- InGaZnO4 with an amorphous structure, O atom (bonded to 3 In and 1 Ga; 3.55 Å from the defect) at an O vacancy holding one H (charge +1; as H on metal; the missing O was bonded to 3 In and 1 Ga; nearest metals Ga at 1.9 Å, In at 2.2 Å, In at 2.4 Å, In at 2.6 Å and Ga at 3.6 Å): LAK on r2SCAN geometries (remark: such values missed their lab check; a learned potential made the glass) C_Q (e²qQ/h) of ¹⁷O -1.91 MHz